First-principles data

Formula; Symmetry; Method; Remark; Heat of formation [eV atom⁻¹]
Si1 Ta1; P213, #198; PET-MAD-S 1.6 (machine-learned potential); -; -0.48
Cu2 Mg3 Se5; R-3m, #166; SOGGA; -; -0.65
C4 Cr1 Hf1 Si2; P3m1, #156; r²SCAN+rVV10; -; -0.02
Ti3AsN2; P63/mmc; MACE-MPA-0 (machine-learned potential); -; -1.44
Al4BAs3Sb2; R3m; SG4; -; 0.06
N3Cl; Cmc21; vdW-DF3-opt2; -; 0.64
Ba2LaNbO6; I4/m; DFT-HSE06; -; -3.11
ordered GaAs0.4Sb0.6; R3m, #160; DFT-r2SCAN; -; -0.29
ordered SnS0.6Se0.4; C2/m, #12; DFT-PBEsol; -; -0.46
Ga1 H4 In1 Na2; Amm2, #38; DFT-r2SCAN; -; -0.15
Na1 Sb1 Te2; R3m, #160; DFT-r2SCAN; -; -0.52
MgNbCu4; F-43m; DFT-HSE06; -; 0.15
Ga1 I6 In2 Na1; R-3, #148; r²SCAN+SOC; -; -0.77
Al5 As3 P1 Sb1; R3m, #160; vdW-DF3-opt2; -; -0.43
GaB4As5; Cm; rev-vdW-DF2; doubtful: it includes the strain energy of another functional's geometry; 0.05
Ca1 Cs1 Rb1 Se4 Th1; P2/m, #10; DFT-r2SCAN; -; -1.96